Sr<sub>5</sub>CaAs<sub>4</sub> (Immm, No. 71) was studied in r2SCAN+rVV10, where its K<sub>0</sub> equals 36 GPa.
LaAl2 (Imma) was studied in r²SCAN, where its real part of the dielectric function at 633 nm equals 4.2 and its imaginary part of the dielectric function at 633 nm equals 26.
CdGaAlS<sub>4</sub> (I-4, No. 82) was studied in r2SCAN shifted to the HSE06 gap, where its n<sub>∞</sub> equals 2.24, its ε<sub>∞</sub> equals 5.02, its n(589 nm) equals 2.33, its optical anisotropy Δn in the long-wavelength limit equals 0.012, its birefringence at 589 nm equals 0.011 and its ν<sub>d</sub> equals 19.
Within r²SCAN, Zr2RhGa (P21/m) is found to have a CIE 1976 lightness of 76, a CIELAB red-green coordinate a* of 2, a b* (CIELAB color) of 4 and a chroma in the CIE L*a*b* colour space of 5.
Within r²SCAN, stannite-type copper manganese tin selenide is found to have an effective mass of electrons in the (001) plane of 0.11 m0 and an electron effective mass m<sub>e</sub>* along the c direction of 0.095 m0.
Tl<sub>2</sub>TiO<sub>3</sub> (Pnma, No. 62) was studied in r²SCAN, where its cell volume per atom equals 19.3 Å³/atom.
MgFe<sub>4</sub>(PO<sub>4</sub>)<sub>4</sub> (P-1, No. 2) was studied in r2SCAN+U, where its hole effective mass along [1−10] equals 44 m0.
Y<sub>7</sub>Ir<sub>2</sub>Se<sub>2</sub> (Imm2, No. 44) was studied in r²SCAN, where its DOS at the Fermi level (SOC included) equals 0.53 per eV per atom.
Cu<sub>2</sub>AsTeSe<sub>2</sub> (Cmc2<sub>1</sub>, No. 36) was studied in r²SCAN, where its minimum Cu–Se interatomic distance equals 2.38 Å, its minimum As–Se interatomic distance equals 2.47 Å and its minimum Cu–Te interatomic distance equals 2.55 Å.
LaY<sub>4</sub>Cu<sub>5</sub> (P4/mmm, No. 123) was studied in r²SCAN, where its ħω_p equals 4.80 eV, its root mean square (RMS) electron velocity on the Fermi surface equals 5.58 ×10⁵ m/s, its bulk resistivity × electron mean free path equals 12.3 ×10⁻¹⁶ Ω m², its lowest plasma frequency ω<sub>p</sub> equals 3.93 eV, its maximum Drude plasma frequency equals 5.18 eV and its product of bulk resistivity and mean free path (ρ<sub>0λ</sub>) along the optimal axis equals 10.6 ×10⁻¹⁶ Ω m².
Within HSE06, RbSc<sub>2</sub>Cl<sub>6</sub> (C2/m, No. 12) is found to have a calculated band gap of 1.65 eV.
Within r²SCAN, La<sub>3</sub>Ge<sub>7</sub> (Cmmm, No. 65) is found to have an interband ε<sub>2</sub> at 3 eV of 19 and an interband ε<sub>2</sub> at 5 eV of 7.7.
ZrTiTe3 (Cmc21) was studied in r2SCAN+rVV10, where its cell volume per atom equals 28.2 Å³/atom.
Within HSE06, YNiF<sub>5</sub> (C2/c, No. 15) is found to have a calculated band gap of 6.36 eV.
MnAgZn<sub>3</sub> (Cmcm, No. 63) was studied in r²SCAN, where its single-crystal elastic constant C11 equals 179 GPa, its single-crystal elastic constant C12 equals 43.8 GPa, its single-crystal elastic constant C13 equals 52.3 GPa, its single-crystal elastic constant C22 equals 190 GPa, its single-crystal elastic constant C23 equals 78.3 GPa and its single-crystal elastic constant C33 equals 182 GPa.
TlPuHF<sub>6</sub> (P1, No. 1) was studied in r²SCAN, where its Pu-site μ<sub>spin</sub> magnitude (incl. SOC) equals 3.29 μ_B and its total m<sub>s</sub> (with SOC) equals 3.84 μB per formula unit.